First-principles data

Compound & Space group & Case & Theory & Remark & Result \\
\hline
monoclinic HfO$_2$ & P2$_1$/c & F$_{\mathrm{i}}$–H$_{\mathrm{i}}$ center, net spin 0 μB at charge 0 and 1 μB at charge -1 & DFT (r2SCAN) & one charge is never the lowest (negative U); one charge would lose its carrier to a band; the host also self-traps holes; such values missed their lab check & spectral width of the emission at T = 0 K (h⁺ capture, initial q = -1) 0.51 eV \\
diamond cubic Si & Fd$\bar{3}$m & Mn$_{\mathrm{Si}}$ center, net spin 4 μB at charge -1 and 5 μB at charge -2 & HISS & such values missed their lab check & free-to-bound emission linewidth at 0 K (electron capture in charge state -1) 0.12 eV; spectral width of the emission at T = 0 K (h⁺ capture, initial q = -2) 0.12 eV \\
4H-SiC & - & Mn$_{\mathrm{Si}}$ center, on the hexagonal site of Si, net spin 2 μB at charge +1 and 3 μB at charge 0 & HISS & such values missed their lab check & free-to-bound emission linewidth at 0 K (electron capture in charge state +1) 0.40 eV; spectral width of the emission at T = 0 K (h⁺ capture, initial q = 0) 0.37 eV \\
beta-Si$_3$N$_4$ & - & P$_{\mathrm{N}}$ center, on the N site with 3 Si neighbours at a mean 1.73 Å, net spin 0 μB at charge +2 and 1 μB at charge +1 & DFT (r2SCAN) & one charge is never the lowest (negative U); such values missed their lab check & free-to-bound emission linewidth at 0 K (electron capture in charge state +2) 0.62 eV \\
wurtzite GaN & P63mc & interstitial W, net spin 1 μB at charge +5 and 0 μB at charge +4 & HISS & an unsure charge correction; such values missed their lab check & free-to-bound emission linewidth at 0 K (electron capture in charge state +5) 0.44 eV \\
baddeleyite (ZrO$_2$) & - & F$_{\mathrm{i}}$ center, net spin 1 μB at charge 0 and 0 μB at charge -1, in a metastable form at charge -1 & HISS & such values missed their lab check & free-to-bound emission linewidth at 0 K (electron capture in charge state 0) 0.68 eV \\